{"formula": "Ru(0001), with a quarter layer of O in hcp hollows (2×2)", "case": "surface Ru atom (bonded to 9 Ru, and to N of the adsorbate; 1.2 Å below the adsorbate-free surface's top heavy atom) beside intact adsorbed N2O, coverage 0.99 per nm²", "xc": "PBEsol ΔSCF on r2SCAN+rVV10 geometries", "remark": "at best metastable, as a reacted form is lower", "Ru 3d5/2 BE (vs. EF, one-point calibration to experiment) [eV]": 279.79, "Ru 3d5/2 binding energy shift relative to the substrate peak [eV]": -0.21}
{"formula": "bare RuAl(110)", "case": "surface Ru atom (bonded to H, 6 Al and 4 Ru, and to C of the adsorbate; 0.1 Å above the adsorbate-free surface's top heavy atom; one of 2 alike) beside reacted GaMe3 (split into CH3Ga (on Ru), CH3 (on Ru) and CH3 (on Al and Ru)), coverage 1.00 per nm²", "xc": "RPBE ΔSCF on r2SCAN+rVV10 geometries", "remark": "its lab check passed, but had no case like this; its calibration, in a metal, may not carry over; other products may be lower", "Ru 3d5/2 BE (vs. EF, one-point calibration to experiment) [eV]": 278.80}